At the HISS level, an O vacancy with 2 N in place of 2 O beside it near the interface of orthorhombic Hf0.5Zr0.5O2(100) on amorphous SiO2 (within orthorhombic-phase Hf0.5Zr0.5O2 at a distance of 0.7 Å from interface 1) (remark: one site in one model; shallow levels aren't counted; involves a charge at which two N have bonded as N2 or its anion; the defect moves or rebonds away from this site; includes a wider rearrangement of the stack; its depth differs with its charge) shows a q_stable at EF = E_VBM of orthorhombic Hf0.5Zr0.5O2 of 6 e and a q_stable at EF = E_CBM of orthorhombic Hf0.5Zr0.5O2 of 0.00 e.

At the TASK level, an O vacancy near the interface of orthorhombic Hf0.5Zr0.5O2(100) on amorphous Al2O3 (3.4 Å from interface 1 in a-Al2O3, coordinated by 3 Al) (remark: one site in one model; shallow levels aren't counted; the defect moves or rebonds away from this site; a lower structure may be missing) shows a q_stable at EF = E_VBM of orthorhombic Hf0.5Zr0.5O2 of 2 e and a q_stable at EF = E_CBM of orthorhombic Hf0.5Zr0.5O2 of 0.00 e.